First-principles data

r2SCAN+rVV10 on rev-vdW-DF2 geometries predicts that an ordered monolayer of the phosphonic acid C18H39O3P (R-PO(OH)2 → RPO3* + H2, R = octadecyl) on bare Cu(111) surface (3.64 molecules per nm², 1 per cell) (remark: not checked against measurements) has a grafting energy per molecule from the vapour onto the ungrafted surface (favourable when negative) of -2.03 eV and a φ (uncoated substrate) of 4.95 eV.
optB88-vdW on rev-vdW-DF2 geometries predicts that an ordered monolayer of the carboxylic acid C9H18O2 (R-COOH → RCOO* + H*, R = octyl, H* on a surface anion) on adsorbate-free anatase TiO₂(101) (3.45 molecules per nm², 2 per cell) (remark: not checked against measurements; protons moved, so the layer isn't quite the equation's product) has a grafting energy per molecule from the vapour onto the ungrafted surface (favourable when negative) of -2.21 eV.
BEEF-vdW on rev-vdW-DF2 geometries gives an ordered monolayer of the alkyne C6H10 (R-C≡CH → RCC* + ½ H2, R = butyl) on bare Mo(110) surface (4.09 molecules per nm², 2 per cell) (remark: not checked against measurements) a grafting energy per molecule from the vapour onto the ungrafted surface (favourable when negative) of -3.12 eV and a φ (uncoated substrate) of 4.79 eV.
optB88-vdW on rev-vdW-DF2 geometries gives an ordered monolayer of the silanetriol C10H7F17O3Si (O-H* + R-Si(OH)3 → O-Si(OH)2R* + H2O, R = 1H,1H,2H,2H-perfluorodecyl) on hydroxylated α-Al₂O₃(0001) (15.3 bridging OH/nm²) (2.56 molecules per nm², 1 per cell) (remark: not checked against measurements; the silanes aren't cross-linked) a grafting energy per molecule from the vapour onto the ungrafted surface (favourable when negative) of -1.62 eV.
optB88-vdW on rev-vdW-DF2 geometries gives an ordered monolayer of the amine C6H7N (R-NH2 → RNH2*, R = phenyl) on bare TiN(100) (4.48 molecules per nm², 2 per cell) (remark: not checked against measurements) a grafting energy per molecule from the vapour onto the ungrafted surface (favourable when negative) of -1.21 eV.
BEEF-vdW on rev-vdW-DF2 geometries gives an ordered monolayer of the thiol C8H18S (R-SH → RS* + ½ H2, R = octyl) on bare Ir(111) surface (4.49 molecules per nm², 2 per cell) (remark: not checked against measurements; a thicker slab probably binds a little more strongly) a grafting energy per molecule from the vapour onto the ungrafted surface (favourable when negative) of -1.80 eV.
r2SCAN+rVV10 on rev-vdW-DF2 geometries predicts that an ordered monolayer of the thiol C11H24S (R-SH → RS* + ½ H2, R = undecyl) on bare Co(0001) surface (3.81 molecules per nm², 1 per cell) (remark: not checked against measurements) has a grafting energy per molecule from the vapour onto the ungrafted surface (favourable when negative) of -2.56 eV and a φ (uncoated substrate) of 5.12 eV.
BEEF-vdW on rev-vdW-DF2 geometries predicts that an ordered monolayer of the alcohol C8H18O (R-OH → RO* + H*, R = octyl, H* on a surface anion) on bare monoclinic HfO2(001) (2.53 molecules per nm², 2 per cell) (remark: not checked against measurements) has a grafting energy per molecule from the vapour onto the ungrafted surface (favourable when negative) of -2.14 eV.
optB88-vdW on rev-vdW-DF2 geometries predicts that an ordered monolayer of the thiol C11H24OS (R-SH → RS* + H*, R = 11-hydroxyundecyl, H* on a surface anion) on bare Cu2O(111) (4.84 molecules per nm², 3 per cell) (remark: not checked against measurements; a non-stoichiometric surface may be more stable; the molecules pull a cation off the surface, and may etch it) has a grafting energy per molecule from the vapour onto the ungrafted surface (favourable when negative) of -3.07 eV.
optB88-vdW on rev-vdW-DF2 geometries gives an ordered monolayer of the alkyne C14H26 (R-C≡CH → RCC* + ½ H2, R = dodecyl) on bare Ru(0001) surface (3.97 molecules per nm², 1 per cell) (remark: not checked against measurements) a grafting energy per molecule from the vapour onto the ungrafted surface (favourable when negative) of -3.72 eV.
rev-vdW-DF2 predicts that an ordered monolayer of the sulfonic acid C12H26O3S (R-SO3H → RSO3* + ½ H2, R = dodecyl) on bare W(110) surface (3.54 molecules per nm², 1 per cell) (remark: not checked against measurements) has a grafting energy per molecule from the vapour onto the ungrafted surface (favourable when negative) of -3.29 eV, a reaction energy per unit area relative to the uncoated surface and gas-phase molecules (negative = favorable) of -11.6 eV/nm² and a φ (uncoated substrate) of 5.07 eV.
optB88-vdW on rev-vdW-DF2 geometries predicts that an ordered monolayer of the phosphonic acid C4H11O3P (R-PO(OH)2 → RPO3H* + ½ H2, R = butyl) on bare Ta(110) surface (4.35 molecules per nm², 1 per cell) (remark: not checked against measurements) has a grafting energy per molecule from the vapour onto the ungrafted surface (favourable when negative) of -3.59 eV.
BEEF-vdW on rev-vdW-DF2 geometries gives an ordered monolayer of the alcohol C10H5F17O (R-OH → RO* + H*, R = 1H,1H,2H,2H-perfluorodecyl, H* on a surface anion) on bare (001) surface of the monoclinic polymorph of WO₃ (1.84 molecules per nm², 1 per cell) (remark: not checked against measurements; protons moved, so the layer isn't quite the equation's product) a grafting energy per molecule from the vapour onto the ungrafted surface (favourable when negative) of -1.59 eV.